| Crystal | Symmetry | System | Method | Remark | Result |
|---|---|---|---|---|---|
| a-InZnO (In:Zn = 1:2) | - | O atom (neighbours Zn at 1.91 Å (which has 4 O), Zn at 2.01 Å (5 O), Zn at 2.06 Å (4 O), In at 2.12 Å (6 O)), defect-free, melt-quenched sample 7, broadened by 1 eV, energy scale aligned to the experimental peak of ZnO | r2SCAN with half a core hole | such values missed their lab check; a learned potential made the glass | O K-edge onset energy (σ = 0.25 Mb) 531.69 eV; centroid energy of the O K-edge absorption spectrum between 528 and 548 eV 539.04 eV; O K-edge XANES peak energy (peak 1 of 3) 533.4 eV; absorption peak position E_peak at the O K edge (peak 2 of 3) 537.3 eV; energy position of peak 3 of 3 in the O K-edge absorption spectrum 546.6 eV |
| Si2H6* → 2 SiH3* step on MoSi2(112) (tetragonal, Si-terminated) at an F precoverage of 16.9 atoms per nm² | - | 1.24 nm² surface supercell | optB88-vdW//rev-vdW-DF2 | the same calculation in rev-vdW-DF2 missed its lab check on clean surfaces' barriers; the layer has a lower arrangement that the search missed; the surface itself rearranges; the layer rearranges into a higher form than its reference, and a lower one may exist; may include a further rebuilding of the surface; only an estimate, as no saddle converged | TS energy vs. gas-phase reactant 3.34 eV |
| wurtzite ZnO | P63mc | Cu on Zn's site next to S on O's site, charge +2, C1 symmetry, local vibrational mode: the 3rd highest of 3 found about its light atoms, mostly of atoms other than the defect's S, in a phonon gap | HSE06 at r2SCAN's lattice | its lab check passed, but had no case like this | harmonic vibrational frequency 292 cm^-1 |
| zincblende GeSi | F-43m | B_Ge–V_Si, an ordered alloy, charge +1, C3v symmetry, local vibrational mode: the 4th highest of 4, 2-fold degenerate, in a phonon gap | r²SCAN | - | mode KE fraction on one Si at 2.04 Å from defect B (max. of 3 values) 0.16; fraction of the mode's kinetic energy on a Si atom 2.04 Å from the defect's B atom (2nd largest fraction among 3 such atoms) 0.16; kinetic energy fraction of the mode localised on the 3rd largest contributor of the 3 Si neighbours at 2.04 Å from the defect B 0.15; KE(defect B)/KE(mode) 0.11; fraction of the mode's kinetic energy on a nearby Ge atom (largest contribution among 6 such atoms) 0.04; fractional contribution of a nearby germanium atom to the kinetic energy of the mode (2nd highest of 6 such contributions) 0.04 |
| isolated neutral Lu–Pb diatomic system | - | lowest-energy electronic solution found | scalar-relativistic r2SCAN | - | highest occupied one-electron energy level at an internuclear separation of 0.45 Å -4.02 eV; highest occupied one-electron energy level at an internuclear separation of 0.5 Å -3.77 eV; highest occupied one-electron energy level at an internuclear separation of 0.6 Å -3.84 eV; highest occupied one-electron energy level at an internuclear separation of 0.7 Å -4.92 eV; highest occupied one-electron energy level at an internuclear separation of 0.8 Å -4.85 eV; highest occupied one-electron energy level at an internuclear separation of 0.9 Å -4.73 eV |
| a-InGaO (In:Ga = 1:5) | - | O atom (bonded to 3 Ga; 2.45 Å from the defect) at an O vacancy holding one H (charge -1; as H on metal; the missing O was bonded to 4 Ga; nearest metals Ga at 1.4 Å, Ga at 1.8 Å, Ga at 2.3 Å, Ga at 2.5 Å and Ga at 3.3 Å) | r²SCAN | such values missed their lab check; a learned potential made the glass; it may ionize in a larger cell; metals trap two of the electrons, and in HSE06 such forms are almost never as stable as charge +1 | ¹⁷O C_Q 5.28 MHz; EFG asymmetry parameter η 0.45 |
| polar orthorhombic Hf0.5Zr0.5O2 (space group Pca2_1) with 6.25% of the cations replaced by Mg and 6.25% by W | - | fully relaxed, single Hf14Zr14Mg2W2O64 SQS | r2SCAN+rVV10 | - | mean Z* of Mg 2.36 e; mean Z* of Hf 5.26 e; mean Z* of Zr 5.34 e; mean Z* of W 6.63 e; mean Z* of O -2.60 e |
| an extra Pt atom in amorphous Al2O3 | - | mean over cells' lowest sites | r2SCAN+rVV10 on r2SCAN geometries | not checked against measurements; a learned potential made the glass | (+2/0) thermodynamic transition level above the valence band edge 1.52 eV; (0/-1) thermodynamic transition level above the valence band edge 3.62 eV |
| amorphous SiO2 on an amorphous InGaZnO4 substrate (structural model 2) | - | Zn atom (bonded to 4 O at 1.93 to 2.15 Å; 3.7 Å from the defect's centre; 1.1 Å into the amorphous InGaZnO4 from the interface) at an O vacancy with added H (charge +3; 2.4 Å into the amorphous InGaZnO4 from the interface) in a stack | HSE06 ΔSCF | atoms' shifts narrowly missed their lab check; one small model of the interface; includes a wider rearrangement of the stack; an unsure alignment; atoms move off their sites; the passivant doesn't stay bonded at the defect | Zn 2p chemical shift from the average binding energy in the bulk-like region of the amorphous InGaZnO4 in the absence of the defect 0.53 eV |
| c-BN | - | Mg_B–O_N, lowest-energy configuration for each charge state | DD-r2SCAN | not checked against measurements | lowest principal value of the force dipole tensor at defect charge q = 0 (positive when it dilates the crystal) 23.1 eV; median of the three elastic dipole tensor eigenvalues for the defect with charge 0 (positive when the crystal tends to expand) 24.3 eV; largest principal value of the elastic dipole tensor in charge state 0 (positive for lattice expansion) 24.3 eV |
| a-InZnO (In:Zn = 2:1) | - | O atom (bonded to 3 In; 2.93 Å from the defect) at an O vacancy (charge 0; the missing O was bonded to 3 In and 1 Zn; nearest metals In at 1.2 Å, In at 2.2 Å, In at 2.4 Å, Zn at 2.6 Å and In at 3.6 Å) | r²SCAN | not checked against measurements; a learned potential made the glass; it may ionize in a larger cell; with the core hole its sign may differ | initial-state chemical shift of the O 1s binding energy from its mean in the defect-free film -0.05 eV; ΔEB(O 1s, initial state) with respect to the same site in the defect-free cell 0.05 eV |
| enol tautomer of acetylacetone on pristine TiC(100) | - | non-dissociative adsorption, θ = 0.82 nm⁻² | rev-vdW-DF2 | the same calculation in r2SCAN+rVV10 missed its lab check; a bond of the surface opens | adsorbate binding energy Eb (more negative = stronger binding) -0.94 eV |
| monoclinic Ga2O3 | - | Be_Ga–Ti_Ga, charge +1, spin 1/2, on the Ga site with 4 O at a mean 1.84 Å and the Ga site with 6 O at a mean 2.00 Å, about Cs symmetry, nucleus: Be with 4 O at 1.59 to 1.92 Å, part of the defect, 1.92 Å from the atom with the most spin | HSE06 | - | p-orbital spin population in the atom's PAW sphere -0.005 electrons |
| freestanding (111)-oriented ZrO2 thin film 6 cation layers thick, cut from the ferroelectric orthorhombic Pca2_1 phase | - | Ps ∥ c, OH⁻-covered positive face and H⁺-covered negative face (1 each), 2 Al on Zr and 1 V_O per 46 Å² cell, dopants in the surface cation layer under the H⁺ | r2SCAN+rVV10 | not checked against measurements; includes a lasting rearrangement of the host | mean doping-induced bond-vector change in cation layer 1 from the positive polar face 0.01 angstrom; mean doping-induced bond-vector change in cation layer 2 from the positive polar face 0.01 angstrom; mean doping-induced bond-vector change in cation layer 3 from the positive polar face 0.01 angstrom; mean doping-induced bond-vector change in cation layer 4 from the positive polar face 0.04 angstrom; mean doping-induced bond-vector change in cation layer 5 from the positive polar face 0.13 angstrom; mean doping-induced bond-vector change in cation layer 6 from the positive polar face 0.73 angstrom |
| amorphous In-Ga-Zn oxide (In:Ga:Zn = 1:2:1) | - | O atom (bonded to 2 In, 1 Ga and 1 Zn; 2.65 Å from the defect) at an O vacancy (charge 0; the missing O was bonded to 1 In and 2 Ga; nearest metals Ga at 1.5 Å, Ga at 1.6 Å, In at 2.3 Å, Zn at 2.9 Å and Zn at 2.9 Å) | r²SCAN | not checked against measurements; a learned potential made the glass; with the core hole its sign may differ | initial-state chemical shift of the O 1s binding energy from its mean in the defect-free film 0.14 eV; ΔEB(O 1s, initial state) with respect to the same site in the defect-free cell 0.23 eV |
| Hf | P6_3/mmc | one fluorine atom captured by a single vacancy, fluorine with 3 Hf in its first coordination shell | PBEsol on rescaled r2SCAN geometries | not checked against measurements | binding energy Eb between the vacancy and the F interstitial (zero-point vibrations omitted, positive if binding is favourable) 0.70 eV; trapping energy of interstitial fluorine at the vacancy (positive if trapping is favourable, including r2SCAN zero-point energy) 0.69 eV |
| the reactant complex of the gas-phase abstraction Al(CH3)3 + F → Al(CH2)(CH3)2 + HF | - | doublet | ωB97X-D3(BJ) | - | distance between the C and H atoms whose bond is broken in the reaction 1.09 angstrom; C–H Mayer BO (bond cleaved in the reaction) 0.95; r(F–H) for the bond made in the reaction 3.01 angstrom; Mayer bond order for the fluorine–hydrogen bond established in the course of the reaction 0.00 |
| amorphous phase of CoSi | - | melt-quenched, collinear ferromagnetic initialisation | r2SCAN on PBEsol geometries | this functional tends to overestimate metals' moments; a learned potential made the glass | DOS(EF) 0.38 states/(eV atom); energy above the P213 crystal 0.268 eV/atom |
| GaInO4Zn | P2/m | Ga_Zn–V_Zn, cation-ordered structure, total magnetic moment 1 μB for q = 0 and 0 μB for q = -1 | HISS | one charge is never the lowest (negative U); from an extrapolated curve; such barriers missed their lab check, and real ones can be far lower | classical barrier for hole capture at charge state -1 (configuration-coordinate diagram) 0.01 eV |
| a-GaZnO (Ga:Zn = 1:2) | - | Zn atom (bonded to 4 O at 1.90 to 2.08 Å), defect-free, melt-quenched sample 6 | r²SCAN | such values missed their lab check; a learned potential made the glass | QCC C_Q for Zn-67 23.5 MHz; EFG asymmetry parameter η 0.29 |
| zincblende AsGa | F-43m | Os_Ga defect, charge state +1 | r²SCAN | such values missed their lab check; one k-point can split like atoms by about 0.3 eV | mean initial-state As 3d binding energy shift of 4 atoms at 2.4 Å from the defect centre, relative to the pristine crystal 0.49 eV |
| uncoated rutile-phase TiO2(110) | - | ordered monolayer of the thiol C6HF5S (R-SH → RS* + H*, R = pentafluorophenyl, H* on a surface anion), Γ = 2.61 molecules nm⁻², 1/cell | BEEF-vdW on rev-vdW-DF2 geometries | this kind of calculation missed its lab check; sensitive to the slab's thickness; such changes were mostly too negative | coating-induced work function change Δφ from the vacuum level shift under flat-band conditions 0.50 eV |
| antipolar orthorhombic (Pbca) HfO2 co-doped with 6.25 cat.% Ba and 6.25 cat.% Mo | - | fully relaxed, single Hf28Ba2Mo2O64 SQS | r2SCAN+rVV10 | - | ECN(Ba) 7.1; mean bond distance of Ba to its bonded neighbours 2.497 angstrom; ECN(Hf) 6.6; mean bond distance of Hf to its bonded neighbours 2.134 angstrom; ECN(Mo) 6.3; mean bond distance of Mo to its bonded neighbours 1.975 angstrom |
| BPSG dielectric containing three boron and two phosphorus atoms per 14 silicon atoms (represented by Si28B6P4O75) | - | reaction Si-O + HCl → Si-Cl + H-O of one molecule with one Si-O bond, attack on the Si of an SiO4 unit at one 1.62 Å bond chosen for a low saddle point, leaving O shared by 2 Si with a bridging angle of 137° | PBE0-D3(BJ) on r2SCAN+rVV10 geometries | the glass is a bond-switching model | calculated Eg (Γ point, unreacted cell without the molecule) 7.73 eV; calculated band gap Eg of the simulation cell (Γ point, pre-reactive complex) 7.55 eV; calculated Γ-point electronic gap of the cell in the reaction's final state 7.77 eV |